With r2SCAN+rVV10, we obtain for a single gold atom on the (100) face of platinum a nearest-neighbour distance to Pt at the saddle point for the most facile hop of 2.57 Å, a perpendicular height at the transition state for the most favourable hop, referenced to the clean surface's highest atom of 2.09 Å, a Bader charge at the saddle point of the lowest-barrier hop of -0.01 e and an absolute Hirshfeld spin moment of the adatom at the saddle point of the easiest hop of 0.00 μ_B.